Task: estimate the r²SCAN result for tetragonal CsCu6Ge2 in P4/mmm.
Answer: magnetic moment per atom 0.0 μ_B/atom

Task: estimate the r²SCAN result for tetragonal Pt2CoGa in I4/mmm.
Answer: magnetic moment per atom 0.5 μ_B/atom

Task: estimate the r²SCAN+rVV10 result for orthorhombic ZnSnN2 in Pna21.
Answer: magnetic moment per atom 0.0 μ_B/atom

Task: estimate the r²SCAN result for trigonal Zr2AgH3 in P-3m1.
Answer: magnetic moment per atom 0.0 μ_B/atom

Q: What does HSE06 give for rhombohedral DyAuS2 in R-3m (remark: 4f moments left out)?
A: The magnetic moment per atom is 0.0 μ_B/atom.

Task: estimate the r²SCAN+rVV10 result for trigonal Na2Ta3N4 in P-3m1.
Answer: magnetic moment per atom 0.0 μ_B/atom

Q: What does r²SCAN give for monoclinic ordered CoSe0.375S1.625 in Pm?
A: The magnetic moment per atom is 0.3 μ_B/atom.

Task: estimate the r²SCAN result for hexagonal Ra2BaSrRu2O9 in P63/mmc.
Answer: magnetic moment per atom 0.0 μ_B/atom

Q: What does r²SCAN give for tetragonal InTaN2 in P4/nmm?
A: The magnetic moment per atom is 0.0 μ_B/atom.

Q: What does r²SCAN give for trigonal BaCdO2 in P3121?
A: The magnetic moment per atom is 0.0 μ_B/atom.

Q: What does r²SCAN give for Be2Ge2As3P in C2?
A: The magnetic moment per atom is 0.0 μ_B/atom.

Task: estimate the r²SCAN result for hexagonal LaGa2 in P6/mmm.
Answer: magnetic moment per atom 0.0 μ_B/atom